{"formula": "Y8RhGe3Te4", "sg": "R-3m", "xc": "r2SCAN+rVV10", "real part of the dielectric function at 633 nm": 6.6, "imaginary part of the dielectric constant at a wavelength of 633 nm": 12}
{"formula": "Ba2CaAl2As4", "sg": "No. 12", "xc": "r2SCAN+rVV10", "Ca quadrupolar coupling magnitude [MHz]": 3.76, "highest ν_NQR(Ca) [MHz]": 0.806, "electric field gradient Vzz at Al [×10²¹ V/m²]": -1.74, "Al quadrupolar asymmetry parameter ηQ": 0.27, "Al quadrupolar coupling magnitude [MHz]": 6.16, "highest ν_NQR(Al) [MHz]": 1.82}
{"formula": "Ta2VB4", "sg": "No. 71", "xc": "r²SCAN", "total spin moment (SOC included) [μB per formula unit]": 0.07}
{"formula": "K2MnCl4F2", "sg": "C2/m", "xc": "r2SCAN+U", "electron effective mass [m0]": 8.40}
{"formula": "Nb2VFe3", "sg": "No. 194", "xc": "r²SCAN", "Im ε_inter at ħω = 3 eV": 21, "Im ε_inter at ħω = 5 eV": 9.9}
{"formula": "Rb2CoPdO4", "sg": "Amm2", "xc": "r2SCAN+U", "electric field gradient Vzz at Co [×10²¹ V/m²]": 6.90, "Co quadrupolar asymmetry parameter ηQ": 0.78, "Co quadrupolar coupling magnitude [MHz]": 70.1, "highest ν_NQR(Co) [MHz]": 14.0}
{"formula": "CaRh2PdGa4", "sg": "No. 166", "xc": "r²SCAN", "ΔHf [eV per atom]": -0.62}
{"formula": "NaAgGa2S4", "sg": "No. 82", "xc": "r²SCAN", "NN Ga–S separation [Å]": 2.28, "NN Ag–S separation [Å]": 2.60, "NN Na–S separation [Å]": 2.69}